S8TaV4 (C2/m) by r²SCAN => theoretical density 4.572 g/cc, average nearest-neighbor distance 2.374 angstrom, cell parameter a 11.13 angstrom, unit-cell edge length b 7.086 angstrom, c-axis lattice parameter 8.039 angstrom, interaxial angle β in the conventional cell 132.7 °
Ta2MoN3 (Pmc21) by OFR2 => density of states within about 0.4 eV of the Fermi energy 0.425 states/eV per atom